Computed values

According to SevenNet-l3i5 (machine-learned potential), IrFe5 [Cmmm] has a heat of formation of -0.11 eV atom⁻¹.
At the DFT-HSE06 level, O substituting for N (site 4 of 4) in TaNb2N3 [P-3m1] (1 in 24) shows an energy of substitution of -0.76 eV.
According to DFT-r2SCAN, an arsenic-on-sulfur substitution (AsS) in a sheet of WSTe (1 out of 12) has a calculated max. energy gap near E_F of 1.088 eV and a calculated HOMO-LUMO gap of 0.000 eV.
According to r²SCAN+SOC, a neutral vacant niobium site (VNb) in Pt2Mo5Nb [P-4m2] (32-atom cell, μ_i = μ_i(pure element)) (remark: doubtful: it includes the strain energy of another functional's geometry) has a ΔE_f of 2.91 eV.